- a-Al2O3 (7.2 F/nm²), surface Al atom (bonded to F and 3 O, and to O of the adsorbate; 1.5 Å below the adsorbate-free surface's top heavy atom) beside intact adsorbed AlMe2(OiPr), surface coverage 0.90 nm⁻²: HSE06 ΔSCF on r2SCAN+rVV10 geometries (remark: its lab check passed, but had no case like this; one small patch, and a learned potential made the glass; the surface is metastable, as it has a lower form; its calibration, in a metal, may not carry over; a bond of the surface opens) Al 2p3/2 binding energy (referenced to the vacuum level of the adsorbate-free surface, calibrated to one measured line) 81.59 eV